{"formula": "gaseous MoO2Br", "case": "name: bromodioxomolybdenum", "xc": "G0W0@ωB97X-D3(BJ)//ωB97X-D3(BJ)", "remark": "not checked against measurements", "ionization energy of occupied level 7, counted from the highest, degenerate levels grouped [eV]": 13.7, "ionization energy of occupied level 8, counted from the highest, degenerate levels grouped [eV]": 14.1, "ionization energy of occupied level 9, counted from the highest, degenerate levels grouped [eV]": 14.3, "ionization energy of occupied level 10, counted from the highest, degenerate levels grouped [eV]": 14.8, "ionization energy of occupied level 11, counted from the highest, degenerate levels grouped [eV]": 15.1, "ionization energy of occupied level 12, counted from the highest, degenerate levels grouped [eV]": 24.5}
{"formula": "gaseous NbCl4(OtBu)", "case": "name: (tert-butoxo)tetrachloroniobium", "xc": "G0W0@ωB97X-D3(BJ)//ωB97X-D3(BJ)", "remark": "not checked against measurements", "ionization energy of occupied level 7, counted from the highest, degenerate levels grouped [eV]": 12.4, "ionization energy of occupied level 8, counted from the highest, degenerate levels grouped [eV]": 13.0, "ionization energy of occupied level 9, counted from the highest, degenerate levels grouped [eV]": 13.2, "ionization energy of occupied level 10, counted from the highest, degenerate levels grouped [eV]": 13.7, "ionization energy of occupied level 11, counted from the highest, degenerate levels grouped [eV]": 13.7, "ionization energy of occupied level 12, counted from the highest, degenerate levels grouped [eV]": 13.8}
{"formula": "gaseous V(SH)", "case": "name: (sulfanyl)vanadium", "xc": "G0W0@ωB97X-D3(BJ)//ωB97X-D3(BJ)", "remark": "not checked against measurements", "ionization energy of occupied level 7, counted from the highest, degenerate levels grouped [eV]": 10.1, "ionization energy of occupied level 8, counted from the highest, degenerate levels grouped [eV]": 12.9, "ionization energy of occupied level 9, counted from the highest, degenerate levels grouped [eV]": 13.1, "ionization energy of occupied level 10, counted from the highest, degenerate levels grouped [eV]": 20.9}
{"formula": "gaseous Hf(OMe)4(AsH3)", "case": "name: (arsine)tetramethoxohafnium", "xc": "G0W0@ωB97X-D3(BJ)//ωB97X-D3(BJ)", "remark": "not checked against measurements", "ionization energy of occupied level 7, counted from the highest, degenerate levels grouped [eV]": 14.8, "ionization energy of occupied level 8, counted from the highest, degenerate levels grouped [eV]": 14.8, "ionization energy of occupied level 9, counted from the highest, degenerate levels grouped [eV]": 14.9, "ionization energy of occupied level 10, counted from the highest, degenerate levels grouped [eV]": 15.1, "ionization energy of occupied level 11, counted from the highest, degenerate levels grouped [eV]": 15.2, "ionization energy of occupied level 12, counted from the highest, degenerate levels grouped [eV]": 15.4}
{"formula": "gaseous Mo(NtBu)Br", "case": "name: bromo(tert-butylimido)molybdenum", "xc": "G0W0@ωB97X-D3(BJ)//ωB97X-D3(BJ)", "remark": "not checked against measurements", "ionization energy of occupied level 7, counted from the highest, degenerate levels grouped [eV]": 10.7, "ionization energy of occupied level 8, counted from the highest, degenerate levels grouped [eV]": 11.1, "ionization energy of occupied level 9, counted from the highest, degenerate levels grouped [eV]": 11.4, "ionization energy of occupied level 10, counted from the highest, degenerate levels grouped [eV]": 12.7, "ionization energy of occupied level 11, counted from the highest, degenerate levels grouped [eV]": 13.2, "ionization energy of occupied level 12, counted from the highest, degenerate levels grouped [eV]": 13.5}
{"formula": "gaseous BMe2Br", "case": "name: bromodimethylborane", "xc": "G0W0@ωB97X-D3(BJ)//ωB97X-D3(BJ)", "ionization energy of occupied level 7, counted from the highest, degenerate levels grouped [eV]": 14.9, "ionization energy of occupied level 8, counted from the highest, degenerate levels grouped [eV]": 15.2, "ionization energy of occupied level 9, counted from the highest, degenerate levels grouped [eV]": 15.9}
{"formula": "gaseous SiF2(NHMe)", "case": "name: difluoro(methylamido)silicon", "xc": "G0W0@ωB97X-D3(BJ)//ωB97X-D3(BJ)", "remark": "not checked against measurements", "ionization energy of occupied level 7, counted from the highest, degenerate levels grouped [eV]": 15.7, "ionization energy of occupied level 8, counted from the highest, degenerate levels grouped [eV]": 15.7, "ionization energy of occupied level 9, counted from the highest, degenerate levels grouped [eV]": 16.4, "ionization energy of occupied level 10, counted from the highest, degenerate levels grouped [eV]": 17.2, "ionization energy of occupied level 11, counted from the highest, degenerate levels grouped [eV]": 17.7, "ionization energy of occupied level 12, counted from the highest, degenerate levels grouped [eV]": 19.3}
{"formula": "gaseous HfCl3(NMe2)", "case": "name: trichloro(dimethylamido)hafnium", "xc": "G0W0@ωB97X-D3(BJ)//ωB97X-D3(BJ)", "remark": "not checked against measurements", "ionization energy of occupied level 7, counted from the highest, degenerate levels grouped [eV]": 12.6, "ionization energy of occupied level 8, counted from the highest, degenerate levels grouped [eV]": 12.9, "ionization energy of occupied level 9, counted from the highest, degenerate levels grouped [eV]": 13.6, "ionization energy of occupied level 10, counted from the highest, degenerate levels grouped [eV]": 14.0, "ionization energy of occupied level 11, counted from the highest, degenerate levels grouped [eV]": 14.6, "ionization energy of occupied level 12, counted from the highest, degenerate levels grouped [eV]": 15.9}